Simulation summary

Calculations on Pt on a lattice site paired with C on a lattice site in Si-I (charge -1, spin 1/2, about Cs symmetry, nucleus: Pt with 1 C at 2.19 Å and 3 Si at 2.34 to 2.40 Å, part of the defect and with the most spin) with PBEsol on HSE06 geometries (remark: transition-metal guests' couplings missed their lab check; much of the isotropic part may be the PAW potential's error; the orbital term is left out, and may be large) yield an average of the three principal values of the ¹⁹⁵Pt hyperfine tensor of -64 MHz.